Q: What does r2SCAN meta-GGA give for a Ga atom (bonded to 5 O at 1.85 to 2.15 Å) in reduced-density amorphous InGaZnO<sub>4</sub> (ρ = 4.75 g cm⁻³) (defect-free, melt-quenched sample 8) (remark: such values missed their lab check; a learned potential made the glass)?
A: The ⁷¹Ga quadrupolar coupling constant C_Q is -24.0 MHz and the quadrupolar asymmetry parameter η<sub>Q</sub> is 0.18.